Calculated properties

Within r²SCAN+rVV10, the reaction Mo(NtBu)2(NMe2)* + H2 → MoH(NtBu)2* + HNMe2 on a-Al₂O₃ (7.2 OH/nm²) after the reaction O-H* + Mo(NtBu)2(NMe2)2 → O-Mo(NtBu)2(NMe2)* + HNMe2 (2.22 nm² supercell) (remark: one patch of a glass that a learned potential made; the precursor's own reaction is doubtful; the slab has a lower form) is found to have a Bader charge of the reacting Al atom at the transition state of 2.59 e, a Bader charge of the reacting Mo atom at the transition state of 2.32 e and a Bader charge of the reacting N atom at the transition state of -1.31 e.